Simulation summary

At the r²SCAN level, the Al_Y-V_O complex in C-type Y2O3 (charge -2, C1 symmetry, atom: the defect's Al, with 2 O as neighbours) shows an O–Al–O valence angle of 105 deg.